We ran TASK on Sr₄Li₄AsPBi₂ (P-6m2, hexagonal) and found that its calculated minimum direct band gap is 2.182 eV. We ran r²SCAN on ScIn3C3 (P63/mmc) (remark: without LO-TO splitting) and found that its highest-frequency Γ mode without LO–TO splitting is 645 cm-1. We ran v2-sregTM on Nb₆InGa (Pm-3, cubic) (uniaxial strain ε = +2.4% along [111]) (remark: doubtful: the cells may differ in a second way, such as a distortion that only some of them made, so their differences needn't come from the stated change) and found that its density of states N(E) averaged over approximately E_F ± 0.2 eV is 1.341 states/eV per atom. We ran HISS on Cd₄HgSTe₄ (R3m, rhombohedral) and found that its calculated electronic band gap is 1.0 eV. When SrZrSbAsO₈ (Cm, monoclinic) is calculated with HSE06, the volume is 16 Å^3/atom. When La5Sb4As (Immm) is calculated with SevenNet-0 (machine-learned potential), the G_H is 21.46 GPa, the polycrystalline Young's modulus (Hill) is 56.43 GPa, the Poisson's ratio (Hill) is 0.315, the longitudinal wave velocity of the polycrystalline aggregate is 3.596 km s⁻¹, the isotropic aggregate V_S is 1.869 km s⁻¹ and the elastic Debye temperature θ_D is 192.3 K. When MnPt₂Pd₈ (C2/m, monoclinic) (magnetic ordering: ferromagnetic) is calculated with PBEsol, the bulk modulus is 210 GPa. When pyrochlore In₂Si₂O₇ is calculated with DD-r2SCANH, the calculated minimum direct band gap is 5.369 eV.